Computed values

rhodium aluminide (space group Pm$\bar{3}$m, cubic), suspended (110)-oriented film, 0.63 nm in thickness,, 3 atomic layers, with 8 O atoms/nm² adsorbed in an ordered layer on the top face by r²SCAN => height of O above the film's highest atom 0.88 Å, shortest distance from adsorbed O to Al 1.78 Å, shortest distance from adsorbed O to Rh 2.21 Å
gaseous AlMeBr, name: bromo(methyl)aluminium by ωB97M-V without VV10//ωB97X-D3(BJ) (remark: not checked against measurements) => mean static electronic polarizability 10.9 Å³
SnCl(OH)$_{3}$(g) dissociating to SnCl(OH)$_{2}$(g) and OH(g) by r2SCAN-D4//ωB97X-D3(BJ) (remark: not checked against measurements) => bond dissociation energy at 0 K 3.49 eV
amorphous In-Ga-Zn-O (In:Ga:Zn = 4:2:3), O atom (of a hydroxyl; neighbours Ga at 1.93 Å (which has 4 O), In at 2.28 Å (6 O); H at 1.010 Å; 1.01 Å from the defect) at interstitial H (charge +1; as a hydroxyl; nearest metals Ga at 2.4 Å, In at 2.7 Å, Ga at 2.8 Å, In at 2.8 Å and In at 2.8 Å), 1 eV broadening, energy scale calibrated to ZnO's measured peak by LAK with a full core hole on r2SCAN geometries (remark: not checked against measurements; a learned potential made the glass) => peak cross-section of the O K-edge absorption (1st of 2 peaks) 0.76 Mb, peak cross-section of the O K-edge absorption (2nd of 2 peaks) 1.32 Mb
the reaction CH3CH* + O* → CH3C* + OH* on Ir(211) by optB88-vdW//rev-vdW-DF2 (remark: not checked against measurements) => reaction energy (each species adsorbed separately) -0.21 eV
S at the Σ7 (321)[-111] symmetric tilt grain boundary in bcc Mo, interstitial, 1.08 solute atoms per nm² by LAK + Landauer transport (remark: the same calculation in r2SCAN missed its lab check on pure metals' clean boundaries; may not be converged) => specific resistance added to the clean boundary's 0.045 fΩ m², specific resistance 0.847 fΩ m², mean electron reflection probability 49.3 %, Landauer conductance per area 0.5817 ×10¹⁵ S/m²
BN(ads) on Si-terminated WSi$_{2}$(112), tetragonal phase by r2SCAN+rVV10//rev-vdW-DF2 (remark: the same calculation in rev-vdW-DF2 missed its lab check; the surface itself rearranges) => formation energy (against BH3(g), NH3(g) and H2(g)) -0.58 eV
gas-phase reaction Mo(OiPr)5 → MoH(OiPr)4 + Me2CO by PBE0-D3(BJ) => magnitude of the transition state's imaginary frequency 226 cm-1, C-H distance in the transition state (breaking bond) 1.904 Å, Mo-O distance in the transition state (breaking bond) 2.287 Å, Mo-H distance in the transition state (forming bond) 1.761 Å